Calculated properties

When Cd2SiGeN4 [P3m1] (2/2 SL) is calculated with PET-MAD-S 1.6 (machine-learned potential), the energy of formation is -0.01 eV per atom.
When Ti4Al2BiSb [Pmmm] (1/1 SL) is calculated with PBE, the density of states within about 0.4 eV of the Fermi level is 0.844 states/eV per atom.